BEEF-vdW predicts that ZrMn6AlIn3Sn2 [No. 187] (remark: doubtful: it includes the strain energy of another functional's geometry) has an energy of mixing from ZrMn6AlSn5 and ZrMn6AlIn5 in the P-6m2 structure of 37.52 meV/atom.